At the r2SCAN+rVV10 level, the (120) surface plane of ordered CdTe0.2Se0.8 (#82) shows a surface energy of 0.45 J/m².
At the DFT (r2SCAN) level, the (-211) surface plane of Pb2Na13 (#2) shows a surface energy of 0.27 J/m².